Calculated properties

| crystal | space group | system | functional | remark | result | experiment |
|---|---|---|---|---|---|---|
| KLi₂P | R3̄m | - | r2SCAN meta-GGA | - | electron effective mass 0.28 m_e | - |
| Na₂Al₂STeSe₂ | C2 | - | r2SCAN meta-GGA | - | mean distance from the Na site to its 4 nearest neighbours 2.941 Å | - |
| ScPtNiCu | Pmmm | - | SevenNet-0 (machine-learned potential) | - | volume 14.3 Å³/atom | - |
| Zr₂NbAu | P4/mmm | - | MACE-MPA-0 (machine-learned potential) | - | elastic constant C44 38.81 GPa; Poisson's ratio (Hill average) 0.362; longitudinal speed of sound in a polycrystal 4.048 km/s; transverse speed of sound in a polycrystal 1.883 km/s; elastic Debye temperature 231.4 K | - |
| K₂Li₄BiSb | Pmm2 | -0.75% strain applied along the [001] axis | DFT (PBEsol) | - | lowest optical phonon at the zone centre (negative if imaginary) 63.22 cm⁻¹ | - |
| GaAlBAs3 | P3m1 | - | DFT (PBEsol) | doubtful: the gap is so narrow that the bands may be inverted | hole mass (harmonic mean over directions) 0.137 m_e | - |
| Pd₂Si (palladium silicide) | Immm | - | HISS | - | calculated band gap 0.00 eV | Pd2Si (P-62m): band gap = 0 eV (a metal, no gap) |
| LiCuS | P-6m2 | - | DFT-LDA | - | formation energy -0.75 eV/atom | - |